Relaxed structures from a DFT study of Ti on Hf's site in a stack of amorphous HfO2 between TiN(001) electrodes

They can include metastable forms and reference structures, such as a clean host or a free molecule. Learned potentials proposed many of the starting structures, and made any amorphous part.

A periodic cell (Hf52N65O106Ti66, net moment 1 μB), relaxed in r2SCAN:
289
Lattice="10.79 0 0 0 10.79 0 -0.3902 -0.1193 27.2244" pbc="T T T"
Ti 2.406 0.714 0.032
Ti 8.167 4.065 0.049
Ti 1.626 4.917 0.043
Ti 5.703 5.714 0.02
N 7.777 6.147 0.048
N 1.154 6.934 0.029
Ti 3.248 7.337 0.041
N 0.328 0.31 0.056
N 4.483 1.157 0.05
Ti 6.54 1.676 0.063
N 8.632 1.987 0.063
Ti 10.7 2.311 0.076
Ti 9.855 6.551 0.077
Ti 7.32 8.136 0.056
Ti 0.762 9.035 0.095
Ti 4.871 9.875 0.071
Ti 9.077 10.77 0.104
N 2.404 0.731 2.125
Ti 4.478 1.146 2.123
N 6.547 1.574 2.132
Ti 8.626 1.985 2.146
N 10.707 2.389 2.118
Ti 2.007 2.797 2.096
N 4.06 3.227 2.086
Ti 6.123 3.632 2.092
N 8.204 4.059 2.121
Ti 10.296 4.474 2.084
N 1.577 4.873 2.104
Ti 3.628 5.302 2.089
N 5.713 5.714 2.089
Ti 7.788 6.135 2.138
N 9.867 6.542 2.135
Ti 1.157 6.94 2.137
N 3.233 7.367 2.109
Ti 5.315 7.791 2.128
N 7.374 8.21 2.116
Ti 9.447 8.609 2.079
N 0.744 9.03 2.148
Ti 2.822 9.445 2.057
N 4.886 9.865 2.135
Ti 6.947 10.304 2.071
N 9.042 10.703 2.143
Ti 0.329 0.327 2.156
N 4.471 1.15 4.244
Ti 6.55 1.552 4.248
N 8.625 1.975 4.244
Ti 10.699 2.39 4.214
N 1.984 2.806 4.221
Ti 4.056 3.228 4.218
N 6.13 3.639 4.212
Ti 8.208 4.05 4.224
N 10.287 4.466 4.22
Ti 1.581 4.877 4.206
N 3.642 5.295 4.221
Ti 5.706 5.713 4.22
N 7.797 6.129 4.232
Ti 9.874 6.546 4.247
N 1.156 6.956 4.226
Ti 3.226 7.384 4.225
N 5.308 7.789 4.215
Ti 7.39 8.218 4.236
N 9.457 8.619 4.241
Ti 0.741 9.042 4.238
N 2.817 9.45 4.237
Ti 4.888 9.859 4.241
N 6.964 10.279 4.234
N 0.326 0.319 4.262
Ti 2.403 0.722 4.26
Ti 9.039 10.688 4.263
N 6.549 1.553 6.348
Ti 8.619 1.978 6.346
Ti 1.962 2.801 6.344
N 4.051 3.22 6.329
Ti 6.133 3.624 6.319
N 8.211 4.041 6.33
Ti 10.3 4.464 6.333
N 5.722 5.71 6.304
Ti 7.806 6.115 6.339
Ti 1.137 6.958 6.311
N 3.233 7.373 6.316
Ti 5.329 7.797 6.302
N 7.396 8.201 6.341
N 0.739 9.039 6.349
Ti 0.32 0.332 6.369
N 2.387 0.748 6.363
Ti 4.459 1.169 6.385
N 10.69 2.391 6.377
N 1.568 4.881 6.365
Ti 3.649 5.273 6.368
N 9.877 6.534 6.352
Ti 9.476 8.609 6.382
Ti 2.807 9.466 6.413
N 4.891 9.868 6.35
Ti 6.967 10.267 6.381
N 9.039 10.688 6.386
Ti 3.238 7.345 8.298
Ti 2.333 0.785 8.426
Ti 6.56 1.536 8.405
Ti 4.058 3.289 8.394
N 6.131 3.624 8.37
Ti 8.203 3.973 8.389
N 10.291 4.46 8.429
Ti 5.721 5.736 8.358
Ti 9.959 6.504 8.43
N 1.168 6.97 8.417
N 5.317 7.793 8.401
Ti 7.393 8.226 8.401
Ti 0.723 9.004 8.402
Ti 4.941 9.802 8.397
N 0.319 0.334 8.544
N 4.448 1.177 8.546
N 8.586 1.955 8.509
Ti -0.115 2.443 8.537
N 1.957 2.823 8.451
Ti 1.527 4.877 8.505
N 3.646 5.329 8.525
N 7.811 6.102 8.473
N 9.495 8.604 8.545
N 2.832 9.42 8.54
Ti 9.028 10.7 8.472
N 6.964 10.24 8.557
O 8.191 4.03 10.434
O 5.741 5.746 10.402
O 10.387 2.281 10.506
O 7.639 8.13 10.476
O 0.754 9.23 10.519
O 2.434 0.585 10.611
O 6.532 1.291 10.578
O 4.081 3.338 10.567
O 1.685 5.164 10.566
Hf 7.703 5.96 10.634
O 9.828 6.48 10.57
O 4.797 10.046 10.63
Hf 4.438 1.411 10.724
Hf 3.779 5.334 10.731
Hf 2.839 9.258 10.677
O 9.002 10.629 10.684
O 3.423 7.379 11.091
Hf 0.301 0.576 11.236
Hf 9.722 8.485 11.171
Hf 8.312 2.205 11.256
Hf 6.774 9.861 11.284
Hf 0.567 5.553 12.181
O 5.707 8.459 12.529
O 8.331 8.992 12.647
O 7.234 3.042 12.74
O 7.641 6.109 12.676
O 10.503 7.381 12.749
O 1.285 1.35 12.815
O 9.584 1.532 12.797
O 4.151 1.626 12.771
O 4.23 5.4 12.795
O 2.653 9.276 12.815
O -0.117 9.896 12.798
O 6.967 0.251 12.956
O 10.018 4.307 12.973
O 1.895 3.985 13.06
Hf 3.966 7.478 13.278
O 1.895 6.595 13.492
Hf 3.802 3.592 13.719
Hf 2.786 0.428 13.788
Hf 7.185 7.76 13.822
Hf 8.963 10.642 13.83
Hf 7.778 4.475 13.89
Hf 0.396 2.85 14
Hf 0.823 8.426 14.128
O 5.458 7.16 14.677
Hf 6.092 0.696 14.8
O 4.414 10.266 14.754
O 2.442 2.192 14.851
O 7.358 9.392 15.017
O 4.997 2.324 15.139
O 6.223 4.682 15.074
O 8.04 1.162 15.175
O 2.929 7.87 15.17
O 1.735 10.112 15.18
O 8.149 6.512 15.34
O 9.915 9.546 15.325
O 8.955 3.835 15.379
O 0.599 4.58 15.445
O -0.101 1.5 15.487
O 3.446 4.516 15.487
Hf 2.042 5.968 15.639
O 0.261 7.11 15.689
Hf 9.756 5.497 16.407
Hf 6.186 6.183 16.394
Hf 3.714 9.38 16.483
Hf 3.537 2.599 16.633
Hf 9.048 2.262 16.664
Hf 0.41 10.552 16.689
O 6.214 -0.036 16.753
Hf 8.006 9.615 16.944
O 3.278 0.657 17.08
O 4.79 7.75 17.129
O 9.336 0.379 17.424
O 7.374 2.408 17.687
O 10.2 3.621 17.701
O 7.655 5.259 17.684
O 2.089 6.337 17.655
O 1.965 9.296 17.742
O 5 5.182 17.803
O 7.264 7.869 17.84
O 4.95 2.503 18.04
O 2.376 3.577 18.008
O 10.194 9.081 18.018
O 1.005 1.084 18.125
O 10.034 6.388 18.232
Ti 0.776 7.693 18.535
O 4.483 9.877 18.5
Hf 5.957 0.821 18.695
Hf 6.399 3.853 18.687
Hf 3.259 5.269 18.936
O 7.561 10.399 18.866
Hf 2.643 0.078 19.062
Hf 0.681 2.872 19.122
Hf 5.411 8.105 19.056
Hf 8.357 6.537 19.381
Hf 9.552 10.364 19.576
O 9.724 1.603 19.777
O 3.84 7.053 19.95
O 6.823 2.126 20.091
O 6.408 6.638 20.086
O 4.443 1.021 20.221
O 4.703 4.227 20.226
O 7.644 4.548 20.223
O 8.649 8.499 20.2
O 0.702 10.147 20.176
O 1.191 7.071 20.328
O 1.973 1.66 20.427
O 2.083 4.375 20.409
O 10.355 3.822 20.56
O 5.947 9.348 20.631
O 3.055 9.659 20.783
Hf 8.54 2.808 20.862
O 9.382 6.272 21.187
Hf 3.453 2.863 21.449
Hf 0.461 5.383 21.469
Hf 5.753 5.394 21.652
Hf 2.781 7.659 21.729
Hf 7.656 9.086 21.838
Hf 4.711 10.461 21.821
O 9.051 10.642 21.823
Hf 1.52 0.025 21.866
O 3.304 0.99 22.584
O 6.655 7.266 22.649
O 4.985 3.518 22.695
O 4.175 6.187 22.657
O 8.418 2.399 22.789
O 1.719 6.258 22.81
O 4.248 8.685 22.801
O 2.239 3.564 22.942
O 1.694 9.13 22.928
O 7.091 4.808 23.003
Hf 8.559 6.213 23.044
O 6.433 10.395 22.97
O 0.53 1.26 23.056
O 10.09 4.827 23.111
O 8.997 8.219 23.105
Hf 9.421 0.999 23.58
Hf 2.962 5.236 24.266
Hf 5.178 7.56 24.282
Hf 1.731 2.392 24.634
Hf 5.942 3.608 24.568
Hf 2.334 9.273 24.937
O 5.126 5.556 24.985
O 3.085 7.255 24.994
O 8.567 10.53 24.97
O 6.12 1.628 25.079
O 10.362 2.314 25.073
O 3.618 3.312 25.097
Hf 9.852 4.321 25.082
O 1.206 4.56 25.146
O 9.256 6.399 25.052
O 6.943 8.29 25.125
Hf 9.213 8.481 25.11
O 4.548 9.548 25.139
Hf 6.397 10.459 25.062
O 2.126 0.506 25.162
O 7.864 3.902 25.239
O 0.347 8.932 25.223
N 1.613 2.642 27.078
N 5.733 3.564 27.073
N 2.436 9.299 27.127
Ti 3.681 3.098 27.195
N 9.906 4.342 27.197
N 3.247 5.184 27.186
N 4.923 7.658 27.203
N 9.043 8.522 27.216
N 6.568 10.214 27.182

A periodic cell (Hf52N65O106Ti66, net moment 1 μB), relaxed in HSE06:
289
Lattice="10.79 0 0 0 10.79 0 -0.3902 -0.1193 27.2244" pbc="T T T"
Ti 4.088 3.246 -0.002
N 10.293 4.466 0.002
N 5.313 7.789 0.029
N 9.404 8.66 0.01
N 0.327 0.314 0.076
Ti 2.385 0.72 0.052
N 4.481 1.154 0.098
Ti 6.55 1.687 0.076
N 8.616 1.993 0.097
Ti 10.691 2.274 0.119
Ti 8.132 4.087 0.073
Ti 1.658 4.901 0.083
Ti 5.659 5.715 0.063
N 7.782 6.158 0.093
Ti 9.874 6.6 0.076
N 1.145 6.939 0.06
Ti 3.232 7.348 0.07
Ti 7.345 8.115 0.083
Ti 0.703 9.08 0.125
Ti 4.9 9.884 0.094
Ti 9.07 10.755 0.133
Ti 2.841 9.438 2.039
N 2.394 0.735 2.134
N 10.7 2.401 2.119
Ti 1.988 2.806 2.105
N 4.052 3.236 2.092
Ti 6.136 3.594 2.082
N 8.2 4.062 2.124
Ti 10.284 4.508 2.092
N 1.573 4.871 2.113
Ti 3.605 5.338 2.076
N 5.716 5.717 2.104
N 3.229 7.366 2.126
N 7.371 8.21 2.123
Ti 9.456 8.574 2.059
Ti 6.898 10.347 2.057
N 9.043 10.71 2.15
Ti 0.329 0.337 2.192
Ti 4.482 1.115 2.151
N 6.549 1.577 2.157
Ti 8.639 2.022 2.171
Ti 7.819 6.109 2.181
N 9.864 6.547 2.155
Ti 1.136 6.92 2.163
Ti 5.319 7.823 2.172
N 0.75 9.034 2.163
N 4.872 9.861 2.155
N 4.468 1.146 4.235
N 8.619 1.969 4.239
Ti 10.7 2.348 4.172
N 1.99 2.803 4.228
Ti 4.067 3.265 4.201
N 6.129 3.635 4.217
Ti 8.182 4.044 4.217
N 10.284 4.468 4.216
Ti 1.616 4.86 4.17
N 3.633 5.293 4.218
Ti 5.662 5.734 4.217
N 7.795 6.135 4.228
N 1.155 6.962 4.223
Ti 3.239 7.374 4.228
N 5.309 7.789 4.206
N 9.454 8.617 4.243
Ti 0.738 9.088 4.211
N 2.818 9.452 4.236
Ti 4.873 9.812 4.248
N 6.958 10.274 4.229
N 0.333 0.319 4.263
Ti 2.384 0.721 4.283
Ti 6.561 1.514 4.287
Ti 9.88 6.579 4.29
Ti 7.369 8.241 4.261
Ti 9.065 10.679 4.291
Ti 0.3 0.325 6.34
N 2.381 0.756 6.348
N 6.556 1.559 6.331
Ti 8.586 2.01 6.314
Ti 1.976 2.785 6.329
N 4.048 3.209 6.304
Ti 6.11 3.595 6.31
N 8.209 4.039 6.329
Ti 10.324 4.501 6.312
N 1.567 4.872 6.347
N 5.722 5.706 6.292
Ti 7.845 6.088 6.304
N 9.876 6.521 6.346
Ti 1.098 6.947 6.272
N 3.23 7.364 6.303
Ti 5.341 7.8 6.254
N 7.405 8.195 6.341
N 0.732 9.039 6.331
N 4.893 9.864 6.343
Ti 4.482 1.187 6.362
N 10.688 2.386 6.368
Ti 3.63 5.226 6.381
Ti 9.496 8.558 6.39
Ti 2.789 9.484 6.431
Ti 6.969 10.295 6.387
N 9.034 10.689 6.377
Ti 3.253 7.337 8.24
N 6.132 3.622 8.336
Ti 5.707 5.75 8.325
Ti 2.304 0.76 8.383
Ti 6.582 1.487 8.359
N 1.953 2.826 8.409
Ti 4.067 3.329 8.369
Ti 8.202 3.957 8.37
N 10.291 4.45 8.4
N 7.809 6.099 8.445
Ti 9.954 6.513 8.385
N 1.166 6.967 8.377
N 5.315 7.794 8.377
Ti 7.353 8.245 8.369
Ti 0.769 8.997 8.384
Ti 4.902 9.762 8.371
Ti 9.072 10.696 8.431
N 0.328 0.324 8.509
N 4.441 1.169 8.517
N 8.587 1.948 8.476
Ti 10.659 2.448 8.527
Ti 1.539 4.856 8.482
N 3.639 5.342 8.511
N 9.5 8.606 8.534
N 2.838 9.404 8.535
N 6.952 10.227 8.548
O 8.187 4.027 10.382
O 5.743 5.751 10.355
O 7.626 8.127 10.44
O 10.389 2.267 10.467
O 4.088 3.342 10.52
O 1.688 5.165 10.539
O 9.81 6.481 10.535
O 0.754 9.24 10.495
O 2.432 0.581 10.586
O 6.534 1.284 10.559
Hf 7.707 5.962 10.61
O 4.798 10.048 10.608
Hf 4.436 1.415 10.681
Hf 3.784 5.338 10.708
Hf 2.84 9.256 10.662
O 9.005 10.624 10.654
O 3.425 7.379 11.126
Hf 9.72 8.485 11.124
Hf 0.301 0.57 11.238
Hf 8.312 2.203 11.229
Hf 6.775 9.862 11.264
Hf 0.587 5.55 12.17
O 5.712 8.46 12.523
O 8.334 8.985 12.617
O 4.131 1.638 12.736
O 7.267 3.065 12.707
O 7.646 6.111 12.657
O 10.541 7.388 12.698
O 1.284 1.342 12.816
O 9.586 1.514 12.757
O 4.232 5.385 12.772
O 2.657 9.281 12.81
O -0.119 9.892 12.778
O 6.967 0.24 12.95
O 10.04 4.309 12.971
O 1.899 3.986 13.05
Hf 3.963 7.472 13.266
O 1.902 6.587 13.496
Hf 3.804 3.585 13.714
Hf 2.799 0.428 13.782
Hf 7.184 7.763 13.805
Hf 8.967 10.633 13.81
Hf 7.786 4.486 13.886
Hf 0.415 2.857 14.002
Hf 0.823 8.428 14.113
O 5.466 7.157 14.667
Hf 6.107 0.68 14.806
O 2.449 2.195 14.84
O 4.418 10.269 14.763
O 7.389 9.388 15.012
O 4.992 2.303 15.12
O 6.226 4.676 15.064
O 8.054 1.168 15.151
O 2.929 7.863 15.166
O 1.748 10.107 15.177
O 8.142 6.499 15.329
O 9.947 9.548 15.302
O 8.957 3.844 15.379
O -0.09 1.511 15.489
O 3.445 4.507 15.483
O 0.604 4.572 15.453
Hf 2.041 5.966 15.638
O 0.261 7.095 15.671
Hf 9.761 5.491 16.413
Hf 6.187 6.175 16.385
Hf 3.701 9.373 16.483
Hf 3.542 2.596 16.629
Hf 9.048 2.261 16.655
Hf 0.417 10.558 16.684
O 6.247 -0.035 16.754
Hf 8.019 9.611 16.956
O 3.273 0.655 17.08
O 4.794 7.748 17.128
O 9.343 0.38 17.408
O 7.381 2.416 17.689
O 10.2 3.614 17.702
O 7.647 5.266 17.69
O 2.085 6.327 17.659
O 1.964 9.295 17.747
O 4.999 5.181 17.809
O 7.263 7.872 17.853
O 4.959 2.496 18.03
O 2.386 3.565 18.02
O 10.2 9.09 18.022
O 1.008 1.076 18.139
O 10.025 6.4 18.233
Ti 0.779 7.687 18.54
O 4.488 9.874 18.489
Hf 5.972 0.822 18.694
Hf 6.395 3.853 18.692
Hf 3.258 5.262 18.948
O 7.582 10.403 18.866
Hf 2.652 0.08 19.069
Hf 0.683 2.864 19.13
Hf 5.407 8.102 19.058
Hf 8.348 6.538 19.39
Hf 9.565 10.362 19.591
O 9.732 1.601 19.788
O 3.839 7.048 19.958
O 6.826 2.132 20.085
O 6.406 6.645 20.099
O 4.452 1.007 20.212
O 4.699 4.229 20.241
O 7.634 4.55 20.229
O 8.657 8.499 20.212
O 0.709 10.152 20.199
O 1.189 7.062 20.335
O 1.981 1.66 20.438
O 2.078 4.368 20.422
O 10.354 3.827 20.56
O 5.962 9.354 20.627
O 3.059 9.657 20.789
Hf 8.544 2.813 20.859
O 9.369 6.266 21.203
Hf 3.447 2.866 21.477
Hf 0.453 5.387 21.481
Hf 5.751 5.394 21.672
Hf 2.782 7.662 21.744
Hf 4.722 10.451 21.817
O 9.048 10.635 21.838
Hf 1.538 0.027 21.885
Hf 7.659 9.08 21.853
O 3.322 0.987 22.577
O 4.974 3.542 22.72
O 4.175 6.194 22.678
O 6.659 7.257 22.665
O 8.443 2.397 22.78
O 1.725 6.252 22.814
O 4.265 8.68 22.795
O 2.242 3.554 22.977
O 7.087 4.806 23.025
O 1.72 9.137 22.952
O 6.428 10.377 22.99
O 0.538 1.233 23.097
O 10.094 4.844 23.138
Hf 8.556 6.209 23.064
O 8.989 8.212 23.129
Hf 9.423 0.998 23.594
Hf 2.959 5.239 24.283
Hf 5.167 7.567 24.291
Hf 5.935 3.622 24.6
Hf 1.721 2.402 24.683
O 5.118 5.568 25.006
O 3.085 7.259 25.011
Hf 2.323 9.274 24.988
O 8.559 10.533 24.984
O 6.117 1.638 25.102
O 10.352 2.324 25.098
O 3.614 3.321 25.132
Hf 9.853 4.333 25.123
O 9.252 6.399 25.079
Hf 9.203 8.479 25.134
Hf 6.387 10.465 25.092
O 2.128 0.518 25.206
O 1.204 4.561 25.176
O 6.927 8.289 25.16
O 4.538 9.544 25.16
O 7.859 3.918 25.277
O 0.337 8.948 25.254
N 1.616 2.642 27.093
N 5.725 3.577 27.081
N 3.242 5.19 27.187
N 2.43 9.31 27.152
N 6.572 10.216 27.207
